* non-crystalline InGaZnO4, In atom (bonded to 6 O; 2.76 Å from the defect) at interstitial H (charge -1; as a hydroxyl; nearest metals In at 2.5 Å, Ga at 2.6 Å, Ga at 2.7 Å, In at 2.8 Å and Ga at 2.9 Å): DFT-r2SCAN (remark: such values missed their lab check, which had only other elements; a learned potential made the glass; metals trap two of the electrons, and in HSE06 such forms are almost never as stable as charge +1) quadrupole coupling C_Q of ¹¹⁵In -79 MHz, field-gradient asymmetry η 0.48